Calculated properties

| Crystal | Space group | System | Functional | Remark | Result | measured |
|---|---|---|---|---|---|---|
| La3FeO6 | Cmc21 | no spin | optB88-vdW | doubtful: it includes the strain energy of another functional's geometry | energy difference E − E(FM start) 1943 meV per Fe atom | - |
| AuCuS | Cmcm | - | PET-MAD-S 1.6 (machine-learned potential) | - | lowest Γ-point phonon frequency excluding acoustic modes (imaginary reported as negative) 55.02 cm⁻¹ | - |
| SiP2O7 | P63/m | +2% biaxial strain in the (0001) plane, other dimensions held | WC | - | conduction-band effective mass 0.66 m0 | - |
| dinickel boride | I4/mcm | +1% uniaxial strain along [001] | HSEsol | - | calculated band gap Eg 0.00 eV | unstrained Ni2B (I4/mcm): band gap = 0 eV (metallic, no gap) |
| HfSnO4 | Pm | - | GGA-PBEsol | - | mass per unit volume 8.628 g/cm3; average distance from each atom to its closest neighbor 2.037 Å; a 3.729 Å; lattice parameter b 3.475 Å; lattice constant c 5.452 Å; conventional unit cell angle β 100.3 deg | - |
| PbBeZn2S4 | P3m1 | on the lattice of PbBeZn2Se4 | r2SCANh | - | calculated band gap Eg 1.09 eV | - |
| Sr2Cu3O5 | Immm | -2.25% biaxial strain in the (001) plane | r²SCAN | - | calculated band gap Eg 0.00 eV | - |
| Hf2Sn3Te10 | P-3m1 | - | MS-B86bl | - | DOS within ~0.4 eV of EF 0.357 states/eV per atom | - |
| Ti4Ag3AuHg8 | I4/mmm | - | GGA-PBEsol | - | net magnetization 0.38 μB per atom | - |
| GaBAl3O8 | Cm | - | MACE-MPA-0 (machine-learned potential) | - | incompressibility 111 GPa | - |
| anticotunnite dilithium oxide | - | -3% biaxial strain in the (100) plane | HSE | - | conduction-band effective mass 0.81 m0 | - |
| Li6PSe5Cl | F-43m | - | GGA-PBEsol | doubtful | mh* (harmonic average over directions) 1.769 m0 | - |